Calculated properties

Compound; Space group; Case; Functional; Result
TiO2 (titania); P42/mnm, tetragonal; lattice parameters set to GeO2 values; LDA; "avg. NN distance r_NN 1.872 Å; mean bond length between the Ti site and its 6 nearest neighbours 1.884 Å"
AlRu; Pm-3m, cubic; lattice parameters set to HfRu values; GGA-PBEsol; "avg. NN distance r_NN 2.780 Å; mean bond length between the Al site and its 8 nearest neighbours 2.780 Å"
ScBP2; C2/m, monoclinic; lattice parameters set to AlBP2 values; GGA-PBE; "avg. NN distance r_NN 2.081 Å; first-shell ⟨d⟩ at the Sc site 2.642 Å"
CrTiZrN3; Imm2; +1% biaxial strain in the (001) plane, other dimensions held; GGA-PBE; "avg. NN distance r_NN 2.125 Å; shortest bond length from Cr to its first coordination sphere 2.086 Å; maximum distance from Cr to its first-shell neighbors 2.220 Å"
ordered Ga0.8Al0.2As0.2P0.2Sb0.6; Cm, monoclinic; uniaxially strained by +3% along [001], zero transverse strain; GGA-PBE; "avg. NN distance r_NN 2.554 Å; shortest bond length from As to its first coordination sphere 2.536 Å; maximum distance from As to its first-shell neighbors 2.578 Å"
ZnCd5Te6; P31m, trigonal; ε_biax = +2% in the (0001) plane, all other strains zero; r²SCAN; "avg. NN distance r_NN 2.795 Å; shortest bond length from Te to its first coordination sphere 2.690 Å; maximum distance from Te to its first-shell neighbors 2.900 Å"
SnBiSbSe4; -; two-dimensional (2D) nanosheet; GGA-PBEsol; "avg. NN distance r_NN 2.870 Å; thickness between the outermost atoms 10.40 Å; length of lattice vector a 4.086 Å; first-shell ⟨d⟩ at the Se site 2.930 Å"
LiBeAs; P63/mmc, hexagonal; lattice parameters set to LiBeSb values; GGA-PBE; "avg. NN distance r_NN 2.621 Å; mean bond length between the As site and its 3 nearest neighbours 2.377 Å"
PbGeSSe; Pmc21, orthorhombic; lattice parameters set to SnGeSSe values; GGA-PBEsol; "avg. NN distance r_NN 2.514 Å; mean bond length between the Pb site and its 3 nearest neighbours 2.863 Å"
AsSbSeTe2; -; sheet, +3% biaxial strain in its plane; GGA-PBE; "avg. NN distance r_NN 2.934 Å; thickness between the outermost atoms 6.678 Å; shortest bond length from Sb to its first coordination sphere 3.003 Å; maximum distance from Sb to its first-shell neighbors 3.024 Å"
Nb2CN; P4/mmm, tetragonal; sheared by +4.5% between the [001] and [110] axes; r²SCAN; "avg. NN distance r_NN 2.222 Å; shortest bond length from N to its first coordination sphere 2.222 Å; maximum distance from N to its first-shell neighbors 2.224 Å"
ZrOSe; P-4m2, tetragonal; lattice parameters set to ZrOS values; GGA-PBEsol; "avg. NN distance r_NN 2.245 Å; mean bond length between the Se site and its 2 nearest neighbours 2.487 Å"
ordered W0.75Mo0.25O3; Amm2, orthorhombic; uniaxially strained by -3% along [100], zero transverse strain; GGA-PBEsol; "avg. NN distance r_NN 1.812 Å; shortest bond length from O to its first coordination sphere 1.726 Å; maximum distance from O to its first-shell neighbors 1.880 Å"
PbZnSe2; R-3m, rhombohedral; lattice parameters set to PbZnS2 values; GGA-PBEsol; "avg. NN distance r_NN 2.657 Å; mean bond length between the Se site and its 3 nearest neighbours 2.573 Å"
GaIn5N6; P3m1, trigonal; ε_biax = +3% in the (11-20) plane, all other strains zero; GGA-PBE; "avg. NN distance r_NN 2.163 Å; shortest bond length from In to its first coordination sphere 2.198 Å; maximum distance from In to its first-shell neighbors 2.260 Å"
Fe7Co; Cmmm, orthorhombic; sheared by +3.6% between the [010] and [001] axes; GGA-PBE; "avg. NN distance r_NN 2.457 Å; shortest bond length from Co to its first coordination sphere 2.450 Å; maximum distance from Co to its first-shell neighbors 2.464 Å"